First-principles data

initially clean rutile SnO₂(110) with 7.0 O atoms per nm² each replaced by 2 Br atoms, reaction O(surface) + 2 HBr(g) → 2 Br(surface) + H2O(g), 1.29 nm² cell / r2SCAN+rVV10 (remark: not checked against measurements; a rebuilt layer, which a real surface needn't reach; sensitive to the slab's thickness) / cumulative average reaction energy up to this coverage, starting from zero -0.72 eV / average reaction energy from 4.7 per nm² to this coverage 1.03 eV
GaN(101̄0), starting from the clean surface, with 2.0 N per nm² each exchanged for 3 F, reaction N(surface) + 3/2 F2(g) → 3 F(surface) + 1/2 N2(g), 0.99 nm² cell / rev-vdW-DF2//r2SCAN+rVV10 (remark: not checked against measurements) / cumulative average reaction energy up to this coverage, starting from zero -10.79 eV
GaAs (110) surface, bare before adsorption, with 4.4 × 10¹⁴ O atoms/cm² adsorbed, reaction O(g) → O(surface), 1.35 nm² cell / r2SCAN+rVV10 (remark: this method missed its lab check on metals; a rebuilt layer, which a real surface needn't reach) / cumulative average reaction energy up to this coverage, starting from zero -5.43 eV
SrO-terminated tetragonal SrTiO₃(001), initially bare, with 2.5 O per nm² each replaced by 2 Br, reaction O(surface) + 2 HBr(g) → 2 Br(surface) + H2O(g), 1.21 nm² cell / RPBE//r2SCAN+rVV10 (remark: not checked against measurements; a rebuilt layer, which a real surface needn't reach) / cumulative average reaction energy up to this coverage, starting from zero -2.87 eV / average reaction energy from 0.8 per nm² to this coverage -2.52 eV
initially bare diamond(100), with symmetric dimers (2×1), after adsorbing 4.0 HF per nm², reaction HF(g) → HF(surface, split or whole), 1.01 nm² cell / rev-vdW-DF2//r2SCAN+rVV10 (remark: r2SCAN+rVV10 missed its lab check on metals; r2SCAN+rVV10's magnetism here may be an artefact) / cumulative average reaction energy up to this coverage, starting from zero -3.08 eV / average reaction energy from 1.0 per nm² to this coverage -3.08 eV
9.8 H atoms nm⁻² on initially bare Si₀.₅Ge₀.₅(100) with p(2×2) buckled dimers, reaction 1/2 H2(g) → H(surface), 1.23 nm² cell / HSE06//r2SCAN+rVV10 (remark: r2SCAN+rVV10 missed its lab check on metals; a rebuilt layer, which a real surface needn't reach; one random arrangement of the alloy) / cumulative average reaction energy up to this coverage, starting from zero -0.58 eV / average reaction energy from 8.2 per nm² to this coverage -0.04 eV
Ge(100)-(2×1) with mixed OH/H termination (one OH and one H on every dimer, all OH on a common side of the row) in which 3.1 OH/nm² have been swapped for F, reaction OH(surface) + HF(g) → F(surface) + H2O(g), 1.28 nm² cell / rev-vdW-DF2//r2SCAN+rVV10 (remark: r2SCAN+rVV10 missed its lab check on metals) / cumulative average reaction energy up to this coverage, starting from zero -0.27 eV / average reaction energy from 2.3 per nm² to this coverage -0.30 eV
initially bare amorphous Al2O3, after replacing 9.9 O per nm² by S, reaction O(surface) + 1/2 S2(g) → S(surface) + 1/2 O2(g), 1.11 nm² cell / r2SCAN+rVV10 (remark: not checked against measurements; a rebuilt layer, which a real surface needn't reach; one patch of a glass that a learned potential made; the slab may be too thin) / cumulative average reaction energy up to this coverage, starting from zero 2.39 eV
4H-SiC(000-1), with one H on each top C atom, after adsorbing 2.0 O per nm², reaction H2O(g) → O(surface) + H2(g), 0.98 nm² cell / r2SCAN+rVV10 (remark: this method missed its lab check on metals; a rebuilt layer, which a real surface needn't reach; on the hexagonally stacked one of this polytype's two terraces) / cumulative average reaction energy up to this coverage, starting from zero 0.37 eV
initially bare β-Si3N4(10-10), after adsorbing 1.5 HBr per nm², reaction HBr(g) → HBr(surface, split or whole), 1.32 nm² cell / rev-vdW-DF2//r2SCAN+rVV10 (remark: not checked against measurements; a rebuilt layer, which a real surface needn't reach) / cumulative average reaction energy up to this coverage, starting from zero -4.03 eV / average reaction energy from 0.8 per nm² to this coverage -4.14 eV
initially bare Si(100), with buckled dimers (p(2×2)), after adsorbing 3.4 N per nm², reaction 1/2 N2(g) → N(surface), 1.18 nm² cell / RPBE//r2SCAN+rVV10 (remark: r2SCAN+rVV10 missed its lab check on metals; a rebuilt layer, which a real surface needn't reach) / cumulative average reaction energy up to this coverage, starting from zero -0.84 eV / average reaction energy from 1.7 per nm² to this coverage -0.98 eV
InP (110) surface, bare before adsorption, with 8.2 × 10¹⁴ Br atoms/cm² adsorbed, reaction 1/2 Br2(g) → Br(surface), 1.47 nm² cell / RPA@PBEsol//r2SCAN+rVV10 (remark: r2SCAN+rVV10 missed its lab check on metals; a rebuilt layer, which a real surface needn't reach) / cumulative average reaction energy up to this coverage, starting from zero -1.37 eV